{"compound": "Ge3As4", "space_group": "P-43m", "method": "RPBE", "longitudinal sound speed in the polycrystalline material [km s⁻¹]": 3.989, "vt (polycrystal) [km s⁻¹]": 2.337, "Debye temperature from elastic wave velocities [K]": 264.2}
{"compound": "orthorhombic Mg3CdSeTeS2", "space_group": "Pmm2", "method": "GGA-PBEsol", "average nearest-neighbor distance around S (CN = 4) [Å]": 2.498}
{"compound": "trigonal HgCdSSe", "space_group": "P3m1", "system": "neutral Cd vacancy (VCd), supercell of 36 atoms", "method": "GGA-PBE", "remark": "doubtful", "net μ_spin per cell [μB]": 0.492, "largest local spin magnetic moment μ_spin [μB]": 0.069}
{"compound": "monoclinic ordered In0.5Ga0.5Sb", "space_group": "Cm", "system": "(010)-oriented surface, 11.4 Å thick", "method": "PBEsol+D3(BJ)", "remark": "doubtful: it includes the strain energy of another functional's geometry", "E_surf [J/m2]": 0.80}